Calculated properties

| Formula | Symmetry | Case | Method | Remark | Result |
|---|---|---|---|---|---|
| amorphous multicomponent oxide with In, Ga and Zn cations in a mole ratio of 3:1:2 | - | Ga atom (bonded to 4 O; 3.59 Å from the defect) at interstitial H (charge +1; as a hydroxyl; nearest metals In at 2.6 Å, In at 2.7 Å, Ga at 2.9 Å, In at 3.0 Å and Ga at 3.1 Å) | HSE06 on r2SCAN geometries | such values missed their lab check; a learned potential made the glass | ⁷¹Ga quadrupole coupling constant (C_Q) 11.0 MHz |
| [Ru(NH3)2(OH)(H2O)3]2+ cation in aqueous media | - | octahedral structure, 2S + 1 = 2 | ωB97M-V/SMD//B3LYP-D4 with no outer waters | - | HOMO energy -9.388 eV; lowest unoccupied molecular orbital (LUMO) energy (state may be diffuse) -0.589 eV; gas-to-solution transfer energy (continuum solvent model) -926.4 kJ/mol; μ (center-of-mass origin) 9.16 D |
| gas-phase dissociation Nb(NtBu)Br⁻ → NbBr⁻ + NtBu | - | - | ωB97M-V//ωB97X-D3(BJ) | not checked against measurements; a ground state's spin is unsure | D(0 K) 5.67 eV |
| H atom elimination from HfHCl upon gas-phase electron capture to leave the HfCl⁻ anion | - | - | PBE0-D3(BJ)//ωB97X-D3(BJ) | not checked against measurements | 0 K thermochemical limit for the reaction 2.36 eV |
| (-111)-oriented monoclinic HfO2 after surface hydroxylation (2.3 × 10¹⁴ terminal and 2.3 × 10¹⁴ bridging OH groups/cm²) | - | surface O atom (bonded to 2 Hf, and to Zr of the adsorbate; accepting an H bond from O; 0.7 Å below the adsorbate-free surface's top heavy atom) beside reacted ZrCl4 (split into Cl3Zr (on Hf and O) and Cl (on Hf)), adsorbed at a surface density of 0.76 × 10¹⁴ per cm² | r2SCAN+rVV10 | other products may be lower | length of the shortest oxygen–hafnium bond 2.11 Å; length of the longest oxygen–hafnium bond 2.22 Å; O–Zr(ads) bond length 2.01 Å; H···acceptor distance of the hydrogen bond accepted from O 1.67 Å |
| neutral Ne atom interacting with a neutral As atom in vacuum | - | lowest-energy state found, with respect to the isolated atoms | scalar-relativistic CCSD(T) | not checked against measurements | two-body interaction energy at 0.45 Å separation 909.0 eV; two-body interaction energy at 0.5 Å separation 670.5 eV; two-body interaction energy at 0.6 Å separation 392.5 eV; two-body interaction energy at 0.7 Å separation 238.9 eV; two-body interaction energy at 0.8 Å separation 142.5 eV; two-body interaction energy at 0.9 Å separation 84.98 eV |
| CHCHCHCHCH* → CHCHCH* + C2H2* on Si-terminated CoSi2(111) | - | - | harmonic transition-state theory on rev-vdW-DF2 | this method missed its lab check on barriers | lg(k_fwd/s⁻¹) at 200 °C 3.6; lg(k_fwd/s⁻¹) at 300 °C 5.2; lg(k_fwd/s⁻¹) at 400 °C 6.4; log10 of the reverse rate constant in s⁻¹ at 300 °C, per site at unit coverages 3.7 |
| gas-phase reaction e + CF3CH2 → CH2⁺ + CF3 + 2e | - | parent molecule: 2,2,2-trifluoroethyl radical | CCSD(T)//ωB97X-D3(BJ) | not checked against measurements | 0 K thermochemical limit for the reaction 14.92 eV |
| Ta(CH2)(CH3) adspecies on the Al termination of Al3Ta(110) | - | - | optB88-vdW//rev-vdW-DF2 | the same calculation in rev-vdW-DF2 missed its lab check | formation energy relative to Ta(s), CH4(g) and H2(g) 2.06 eV |
| clean GaN(10-10) | - | reaction Mg (adatom) + Ga (top layer) → Mg (top layer) + Ga (adatom) (incorporation of an adatom), 1.32 nm² cell | ωB97M-V//r2SCAN+rVV10 | not checked against measurements | incorporation energy (negative if favourable) -1.12 eV |
| CuLi2As | No. 194 | at the r2SCAN equilibrium geometry | GGA-PBEsol | - | ballistic conductance per unit area across the (0001) plane 0.0699 ×10¹⁵ S/m²; ballistic conductance per unit area across the (10-10) plane 0.178 ×10¹⁵ S/m²; ballistic conductance per unit area across the (11-20) plane 0.179 ×10¹⁵ S/m²; ballistic conductance per unit area across the (10-11) plane 0.167 ×10¹⁵ S/m² |
| amorphous Si4O5N2 | - | one Xe atom, at one cell's lowest site, centred 3.16 Å from the nearest atom of the undisturbed glass, closest contact Xe to O 3.22 Å | PBE0-D3(BJ) on r2SCAN+rVV10 geometries | not checked against measurements; a learned potential made the glass | solution energy (relative to the free gas, negative if bound) -0.24 eV |
| TiSi2 | No. 70 | freestanding nanowire (growth direction [010], diameter 1.32 nm), a < b < c setting, 81 atoms per wire unit cell, composition Ti27Si54 | r²SCAN | partly reconstructed from the ideal cut | DOS at EF 0.424 states/(eV atom) |
| a-In-Ga-O (cation ratio In:Ga = 1:5) | - | O atom (bonded to 3 Ga; 2.79 Å from the defect) at an O vacancy holding one H (charge -1; as H on metal; the missing O was bonded to 3 Ga; nearest metals Ga at 1.9 Å, Ga at 2.0 Å, Ga at 2.6 Å, Ga at 3.2 Å and Ga at 3.4 Å) | HSE06 on r2SCAN geometries | such values missed their lab check; a learned potential made the glass; metals trap two of the electrons, and in HSE06 such forms are almost never as stable as charge +1 | nuclear quadrupole coupling constant C_Q of ¹⁷O 5.63 MHz |
| non-crystalline AlF3 | - | reaction Al(NMe2)3* → Al vacancy + Al(NMe2)3(g) at a top Al atom (originally bonded to 5 F), 1.39 nm² surface cell | HSE06-D3(BJ)//r2SCAN+rVV10 | not checked against measurements; one site of one small amorphous model | etch product desorption energy 4.00 eV |
| amorphous Si3N4 with 4.3 NH2 and 4.3 NH per nm² | - | reaction N-H* + Hf(NEtMe)4 → N-Hf(NEtMe)3* + HNEtMe (Hf(NEtMe)4 = tetrakis(ethylmethylamido)hafnium) at a full inhibitor layer of acetic acid (bound by AcOH + NH2* → C2H3O2* + NH3; 4.3 per nm²), 1.16 nm² cell | r2SCAN+rVV10 | not checked against measurements; its edge-sharing tetrahedra may be unusually reactive; one patch of a glass that a learned potential made; the slab has a lower form | apparent activation energy relative to the separated reactants 0.85 eV; increase in TS energy caused by the inhibitor, relative to the uninhibited surface, each at its best site 1.61 eV; reaction energy to the adsorbed products, relative to the separated reactants 0.36 eV; energy of the separated products relative to the separated reactants -0.32 eV |
| (001) SrTiO3/BaTiO3 perovskite SL | - | 1 and 1 cation planes in turn, stress-free, space group Cm | r2SCAN+rVV10 | not checked against measurements | Ba effective coordination number 11.9; maximum displacement of barium atoms from their ideal sites 0.07 Å; mean Ti–X distance (X = bonded atom) 1.954 Å; shortest Ti bond length 1.863 Å; Ti effective coordination number 5.6; maximum displacement of titanium atoms from their ideal sites 0.16 Å |
| MoOCl4/TiN(100) adsorption system with a bare substrate | - | undissociated, 0.86 molecules/nm² | r2SCAN+rVV10 | partly dissociated, with a bond stretched by over 18% | energy cost of deforming the surface to its adsorbed geometry 1.90 eV; molecular deformation energy on adsorption 3.99 eV; adsorbate-slab interaction energy, excluding deformation energies -12.00 eV; ΔEc,nl on adsorption (nonlocal dispersion term) -0.68 eV; change in vibrational zero-point energy (ZPE) due to adsorption 0.02 eV; highest-frequency harmonic mode of the adsorbate 724 1/cm |
| trisilylamine adsorbed on bare α-quartz SiO2(0001), closed by siloxane bridges | - | undissociated, 0.70 molecules/nm² | RPBE-D3//r2SCAN+rVV10 | not checked against measurements | adsorption energy, defined as E(adsorbate/surface) − E(surface) − E(free adsorbate) -0.45 eV |
| VSi2 | No. 180 | one H atom captured by the Si monovacancy, H coordinated by 2 V and 1 Si, vacancy formation energy included, H referenced to H2 gas and removed Si to elemental Si | RPBE on rescaled r2SCAN geometries | not checked against measurements | solution energy E_sol excluding zero-point energy 2.16 eV; solution energy E_sol with r²SCAN ZPE 2.20 eV |
| Mo(110) (clean surface) | - | C atom (in C4F4; bonded to C and F, and to 3 Mo of the surface) of reacted hexafluorobutadiene (split into C4F4 (on Mo) and 2 × F (on Mo)), adsorbed at a surface density of 0.89 × 10¹⁴ per cm² | PBEsol ΔSCF on r2SCAN+rVV10 geometries | its lab check passed, but had no case like this; other products may be lower | carbon 1s electron binding energy below the Fermi level after calibration against a single experimental peak 285.47 eV |
| wurtzite Al0.75Sc0.25N with As on 2.08% of the anion sites | - | stress-free, one quasi-random Al36Sc12N47As cell, single domain | r2SCAN+rVV10 | not checked against measurements | e33 2.16 C m⁻²; e31 -0.68 C m⁻²; e15 -0.25 C m⁻²; e31,f -1.74 C m⁻² |
| initially clean Cu(100) after adsorption of 7.9 O atoms per nm² | - | reaction 1/2 O2(g) → O(surface), 1.01 nm² surface cell | r2SCAN+rVV10 | this method missed its lab check | mean energy change of the reaction on going from zero to this coverage -2.07 eV; mean energy change of the reaction on going from 3.9 nm⁻² to this coverage -1.81 eV |
| aqueous conversion of [Fe(C4H3O6)(H2O)3] (octahedral, sextet, ligand bound by 1 alcohol O and 2 carboxyl O, protonated at alcohol O) to [Fe(C4H4O6)(OH)(H2O)4] (octahedral, sextet, ligand bound by 1 carboxyl O, protonated at alcohol O ×2) | - | balanced by liquid water; ligand, in any protonation state: L-tartrate | ωB97M-V/SMD//B3LYP-D4 with no outer waters | not checked against measurements | standard Gibbs energy change (ΔG°, 25 °C) 30.3 kJ/mol |
| gas-phase dissociation HfCpF2 → HfCpF + F | - | - | CCSD(T)//ωB97X-D3(BJ) | not checked against measurements | BDE at 0 K 6.77 eV |
| antipolar Pbca-HfO2 with 6.25% of the host cations replaced by indium and 6.25% by tantalum | - | fully relaxed, single Hf28In2Ta2O64 SQS | DFT-LDA | not checked against measurements | relative energy with respect to the ferroelectric Pca2_1 phase -16.8 meV per formula unit |
| rutile GeO2 | P42/mnm | W on Ge's site, in its lowest form at each charge | DD-r2SCAN | not checked against measurements | V_rel (q = +2, EF = VBM) 6.9 Å³; trace of the relaxation volume tensor for q = +2, EF at the CBM 23.6 Å³; dΔE_f/dε for (001) in-plane biaxial strain (positive in tension), q = +2, εF = 0 at the VBM -145 meV/%; dE_f/dε (uniaxial stress ∥ [100], tensile ε > 0, q = +2, EF = E_VBM) -38 meV/% |
| self-trapped holes (a peroxide at charge +2) in amorphous In-Ga-Zn oxide (In:Ga:Zn = 1:2:1) | - | on atoms within a few Å of an O site at the top of the valence band, originally bonded to Ga at 1.92 Å, Zn at 1.92 Å, Zn at 1.95 Å, In at 2.41 Å | DD-PBE0 | a learned potential made the glass; not checked against measurements, and a related check on crystals missed; one site in one model | transition level (2+/0) below Ec 1.82 eV; transition level (2+/0) above Ev 1.82 eV |
| GaInZnO4 | No. 160 | La-for-Ga substitution, ordered structural model, uncharged defects at 1 × 10²⁶ m⁻³, orientation-averaged | r2SCAN + T-matrix and Boltzmann transport | this method missed its lab check; the real, disordered material conducts heat much less well | lattice thermal conductivity (LTC) at T = 200 K 28.9 W m-1 K-1; lattice thermal conductivity (LTC) at T = 400 K 13.5 W m-1 K-1; lattice thermal conductivity (LTC) at T = 600 K 9.06 W m-1 K-1 |
| lone molybdenum atom on a free-standing one-layer 1H-WSe2 membrane with one missing Se atom in the top face | - | at the top of the penetration barrier | r2SCAN+rVV10 | the top is a crossing of two electronic states | z (mid-plane of the sheet = 0) -2.30 Å; Bader charge on the Mo atom 0.73 e; μ_Mo (Hirshfeld) 2.10 μB; M_tot 2 μB; nearest-neighbor Mo–Se distance 2.33 Å; nearest-neighbor Mo–W distance 2.54 Å |
| bare RuAl(110) | - | Br atom (in Br3Ti; bonded to Ti, and to Ru of the surface; one of 3 alike) of reacted TiBr4 (split into Br3Ti (on Al and Ru) and Br (on Ru)), coverage 1.00 per nm² | r2SCAN ΔSCF on r2SCAN+rVV10 geometries | its lab check passed, but had no case like this; other products may be lower | bromine 3d5/2 electron binding energy below the Fermi level after calibration against a single experimental peak 69.10 eV |
| W-decorated (11-24)[1-100] symmetric tilt grain boundary in hcp Ru | - | substitutional at Ru site, 3.1 solute atoms/nm² | r2SCAN + Landauer transport | this method missed its lab check on pure metals' clean boundaries; may not be converged | change in specific resistance relative to the clean grain boundary 0.008 fΩ m²; specific resistance (resistance × area) 0.751 fΩ m²; average electron reflection coefficient 57.0 %; Landauer conductance per unit cross-sectional area 0.7584 ×10¹⁵ S/m² |